{"compound": "alpha-quartz SiO2", "space_group": "P3_221, #154", "system": "Vac_O–C_Si, spin-1/2 center with charge -1 and roughly C1 symmetry", "method": "DFT-HSE06", "total spin population on the C atoms [electrons]": 0.69, "total spin population on the O atoms [electrons]": 0.23, "total spin population on the Si atoms [electrons]": 0.08}